[DFT-LDA] HgCa2O3 in Immm: shear modulus (VRH average) = 40.54 GPa, polycrystalline Young's modulus (Hill) = 110.1 GPa, isotropic Poisson ratio (VRH) = 0.358, longitudinal wave velocity of the polycrystalline aggregate = 5.191 km s⁻¹, aggregate shear-wave velocity VS = 2.441 km s⁻¹
[Stillinger-Weber (force field)] Hg2Zn6SeSTe6 in Cm: shear modulus (VRH average) = 20.78 GPa, polycrystalline Young's modulus (Hill) = 55.30 GPa, isotropic Poisson ratio (VRH) = 0.331, longitudinal wave velocity of the polycrystalline aggregate = 3.634 km s⁻¹, aggregate shear-wave velocity VS = 1.829 km s⁻¹, elastic-constant Debye temperature TD = 201.3 K